Computed values

[r²SCAN] Ga3Zn4Mg2 (No. 2): ε2^inter(3 eV) = 14, ε2^inter(5 eV) = 2.2
[r²SCAN] Cs2GeF6 (No. 225): occupation n_5p per Cs atom = 6.0, centroid of the occupied Cs 5p PDOS (E_VBM = 0) = -3.82 eV, occupation n_4s per Ge atom = 0.5, centroid of the occupied Ge 4s PDOS (E_VBM = 0) = -5.92 eV, occupation n_4p per Ge atom = 0.7, centroid of the occupied Ge 4p PDOS (E_VBM = 0) = -3.23 eV
[r²SCAN] Ba3CaOs2O9 (P-3m1): distance between the nearest osmium and oxygen atoms = 1.91 Å, distance between the nearest calcium and oxygen atoms = 2.25 Å, distance between the nearest barium and oxygen atoms = 2.88 Å
[r²SCAN] CoFe2Y (No. 166): cell volume per atom = 15.5 Å³ per atom
[r²SCAN] GaZn2RhBa (No. 123): formation enthalpy = -0.49 eV per atom
[r²SCAN] CrPd2Pt5 (I4/mmm): bulk modulus = 230 GPa
[r²SCAN] OsNa3O4 (No. 13): magnetic moment per atom = 0.00 μB/atom
[r2SCAN+U shifted to the HSE06 gap] NaNiAlF6 (P42nm): photon energy hν at the 1 per micron onset of direct absorption = 6.61 eV, calculated absorption threshold measured from the band-gap energy = 0.07 eV, photon energy hν at the 10 per micron onset of direct absorption = 8.12 eV, absorption coefficient at 589 nm from direct transitions = 0.00 per μm, ideal solar cell efficiency η (thickness L = 0.5 μm, direct absorption) = 0.0 %
[r2SCAN+U+rVV10] CuAgF5 (No. 12): occupation n_4d per Ag atom = 9.2, centroid of the occupied Ag 4d PDOS (E_VBM = 0) = -2.78 eV, occupation n_3d per Cu atom = 8.7, centroid of the occupied Cu 3d PDOS (E_VBM = 0) = -5.70 eV, occupation n_2p per F atom = 5.6, centroid of the occupied F 2p PDOS (E_VBM = 0) = -3.40 eV
[r²SCAN] Zr3GeC2 (No. 194): occupied C 2p band center relative to the Fermi level = -3.21 eV
[r²SCAN] LaMg3Ir (P21/m): ε2^inter(0.5 eV) = 73, ε2^inter(0.75 eV) = 52, ε2^inter(1 eV) = 47, ε2^inter(1.25 eV) = 36, ε2^inter(1.5 eV) = 25, ε2^inter(2 eV) = 18
[r2SCAN+U] Fe2MnLi6O6 (No. 12): electron effective mass for density of states calculations = 6.5 m_e, effective density of states in the conduction band at room temperature = 4.2e+20 per cm³, energy of the next same-spin conduction band above the lowest conduction band = 0.00 eV, spin splitting between the conduction band edges = 0.16 eV, hole effective mass mh* = 9.2 m_e, density of states effective mass of holes = 14 m_e
[r²SCAN] FeRh3 (I4/mmm): cell volume per atom = 13.5 Å³ per atom
[HSE06] C8H11Cl2N3O4 (No. 2): calculated minimum direct band gap = 4.83 eV, calculated E_gap with SO coupling = 4.79 eV
[r²SCAN] K4Ti2PO4F9 (No. 14): average electron effective mass = 40.00 m_e
[r²SCAN] MnBiLi2S4 (No. 10): distance between the nearest manganese and sulfur atoms = 2.46 Å, distance between the nearest lithium and sulfur atoms = 2.59 Å, distance between the nearest bismuth and sulfur atoms = 2.75 Å
[HSE06] Li12Na2KRbSi4O16 (No. 87): calculated minimum direct band gap = 6.75 eV, calculated E_gap with SO coupling = 6.68 eV
[r²SCAN] Ga2Mn3CrC2 (No. 156): volume dependence of the magnetic moment, ∂ln m/∂ln V = 1.15, B = 136 GPa
[r²SCAN] ScCo2In (Pmma): mean Bader basin volume V_Bader of Sc = 12.0 Å3, mean Bader basin volume V_Bader of Co = 14.2 Å3, mean Bader basin volume V_Bader of In = 25.9 Å3
[r²SCAN] BiIn6 (No. 148): reflectance at 450 nm = 85 %, reflectance at 550 nm = 84 %, reflectance at 633 nm = 85 %, reflectance at 650 nm = 85 %
[r²SCAN] InZnY (No. 187): formation enthalpy = -0.54 eV per atom
[r²SCAN] In12PdSc4 (No. 229): ε2^inter(0.5 eV) = 96, ε2^inter(0.75 eV) = 82, ε2^inter(1 eV) = 57, ε2^inter(1.25 eV) = 37, ε2^inter(1.5 eV) = 32, ε2^inter(2 eV) = 27
[r²SCAN] cubic Laves phase Al2Lu: ε2^inter(0.5 eV) = 57, ε2^inter(0.75 eV) = 33, ε2^inter(1 eV) = 21, ε2^inter(1.25 eV) = 20, ε2^inter(1.5 eV) = 34, ε2^inter(2 eV) = 41
[r²SCAN] MgInF6 (Fm-3m): ε2^inter(0.5 eV) = 1.3, ε2^inter(0.75 eV) = 0.85, ε2^inter(1 eV) = 1.1, ε2^inter(1.25 eV) = 0.61, ε2^inter(1.5 eV) = 0.15, ε2^inter(2 eV) = 0.00